transition-state theory on HSE06-D3(BJ)//r2SCAN+rVV10 gives Mo(CO)6 adsorbed on a full inhibitor layer of butylphosphonic acid (bound by BuPO3H2 + OH* → PC4H10O3* + H2O; 3.4 per nm²), less one molecule per cell, on OH-terminated amorphous SiO<sub>2</sub> (4.1 OH nm⁻²) (A = 1.45 nm², P = 10 Pa) (remark: not checked against measurements; one patch of a glass that a learned potential made; the slab has a lower form; with estimated vibrations) a log₁₀ of the equilibrium fractional surface coverage of the undissociated molecule at 250 °C, reactions excluded of -4.6.
transition-state theory on r2SCAN+rVV10 predicts that butyltrihydroxysilane adsorbed on amorphous HfO2 with 6.7 OH per nm² (1.19 nm² cell, gas at 10 Pa) (remark: not checked against measurements; one patch of a glass that a learned potential made) has a log₁₀ of the equilibrium fractional surface coverage of the undissociated molecule at 250 °C, reactions excluded of 0.0.
transition-state theory on optB88-vdW//r2SCAN+rVV10 gives tricarbonyl(trimethylenemethane)ruthenium adsorbed on a full inhibitor layer of pyridine (bound by pyridine → C5H4N* + ½ H2; 4.6 per nm²) on clean Mo(110) surface (A = 1.54 nm², P = 10 Pa) (remark: not checked against measurements; with estimated vibrations) a log₁₀ of the equilibrium fractional surface coverage of the undissociated molecule at 250 °C, reactions excluded of -8.5.
transition-state theory on rev-vdW-DF2//r2SCAN+rVV10 gives SnCl4 adsorbed on amorphous Al2O3 with 7.2 OH per nm² (1.11 nm² cell, gas at 10 Pa) (remark: not checked against measurements; one patch of a glass that a learned potential made; the slab has a lower form) a log₁₀ of the equilibrium fractional surface coverage of the undissociated molecule at 250 °C, reactions excluded of -2.7.
transition-state theory on r2SCAN+rVV10 predicts that bis(tert-butylimido)bis(dimethylamido)molybdenum adsorbed on a full inhibitor layer of butanethiol (bound by BuSH → C4H9* + S* + ½ H2; 2.7 per nm²), less one molecule per cell, on bare W(110) (1.48 nm² cell, gas at 10 Pa) (remark: not checked against measurements; with estimated vibrations) has a log₁₀ of the equilibrium fractional surface coverage of the undissociated molecule at 250 °C, reactions excluded of -6.3.
transition-state theory on rev-vdW-DF2//r2SCAN+rVV10 gives bis(acetylacetonato)dioxomolybdenum adsorbed on a full inhibitor layer of acetic acid (bound by AcOH + NH2* → C2H3O2* + NH3; 4.3 per nm²), less one molecule per cell, on amorphous Si3N4 with 4.3 NH2 and 4.3 NH per nm² (1.16 nm² cell, gas at 10 Pa) (remark: not checked against measurements; crowded by its periodic images; one patch of a glass that a learned potential made; the slab has a lower form; with estimated vibrations) a log₁₀ of the equilibrium fractional surface coverage of the undissociated molecule at 250 °C, reactions excluded of -6.9.
transition-state theory on rev-vdW-DF2//r2SCAN+rVV10 gives RuO4 adsorbed on a full inhibitor layer of butylphosphonic acid (bound by BuPO3H2 → PC4H10O3* + ½ H2; 5.6 per nm²), less one molecule per cell, on bare TiN(100) surface (A = 1.78 nm², P = 10 Pa) (remark: not checked against measurements; its electronic state is in doubt; the adsorbed precursor is ionized, so this holds only at about one per cell; with estimated vibrations) a log₁₀ of the equilibrium fractional surface coverage of the undissociated molecule at 250 °C, reactions excluded of -2.1.
transition-state theory on ωB97M-V//r2SCAN+rVV10 gives HfCl4 adsorbed on a full inhibitor layer of (dimethylamino)trimethylsilane (bound by SiMe3(NMe2) + H* → SiC3H9* + C2H7N; 3.0 per nm²) on hydroxylated m-ZrO<sub>2</sub>(-111), bridging OH coverage 4.5 nm⁻² (A = 1.33 nm², P = 10 Pa) (remark: not checked against measurements; with estimated vibrations) a log₁₀ of the equilibrium fractional surface coverage of the undissociated molecule at 250 °C, reactions excluded of -9.6.
transition-state theory on r2SCAN+rVV10 gives BCl3 adsorbed on Si(100) (2×1) reconstructed surface with every dimer atom capped by one Cl (A = 1.18 nm², P = 10 Pa) (remark: not checked against measurements) a log₁₀ of the equilibrium fractional surface coverage of the undissociated molecule at 250 °C, reactions excluded of -9.6.
transition-state theory on r2SCAN+rVV10 predicts that isopropoxodimethylaluminium adsorbed on a full inhibitor layer of bis(dimethylamino)dimethylsilane (bound by SiMe2(NMe2)2 → SiC6H17N2* + ½ H2; 1.9 per nm²), less one molecule per cell, on bare Ru(0001) (1.57 nm² cell, gas at 10 Pa) (remark: not checked against measurements; with estimated vibrations) has a log₁₀ of the equilibrium fractional surface coverage of the undissociated molecule at 250 °C, reactions excluded of 0.0.
transition-state theory on r2SCAN+rVV10 gives tetraisopropoxohafnium adsorbed on a full inhibitor layer of aniline (bound by aniline → C6H6N* + ½ H2; 5.4 per nm²) on bare Cu(111) (1.48 nm² cell, gas at 10 Pa) (remark: not checked against measurements; with estimated vibrations) a log₁₀ of the equilibrium fractional surface coverage of the undissociated molecule at 250 °C, reactions excluded of -9.1.
transition-state theory on r2SCAN+rVV10 gives MoO2Cl2 adsorbed on OH-terminated amorphous InGaZnO<sub>4</sub> (6.9 OH nm⁻²) (A = 1.16 nm², P = 10 Pa) (remark: not checked against measurements; one patch of a glass that a learned potential made; the adsorbed molecule has a nearly broken bond; the slab has a lower form) a log₁₀ of the equilibrium fractional surface coverage of the undissociated molecule at 250 °C, reactions excluded of 0.0.
transition-state theory on rev-vdW-DF2//r2SCAN+rVV10 gives MoO2Cl2 adsorbed on a full inhibitor layer of trimethoxy(propyl)silane (bound by Si(nPr)(OMe)3 → SiC6H15O3* + ½ H2; 1.8 per nm²) on bare Pt(111) (1.67 nm² cell, gas at 10 Pa) (remark: not checked against measurements; with estimated vibrations) a log₁₀ of the equilibrium fractional surface coverage of the undissociated molecule at 400 °C, reactions excluded of -10.1.